Simulation summary

amorphous indium gallium zinc oxide with an atomic ratio of In:Ga:Zn = 4:1:1, In atom (bonded to 6 O; 2.57 Å from the defect) at interstitial H (charge +1; as a hydroxyl; nearest metals In at 2.5 Å, In at 2.6 Å, In at 2.8 Å, Ga at 3.1 Å and In at 3.1 Å) by HSE06 on r²SCAN geometries (remark: such values missed their lab check, which had only other elements; a learned potential made the glass; the sign means little, as η is near 1) → ¹¹⁵In nuclear quadrupole coupling constant (C_Q) 251 MHz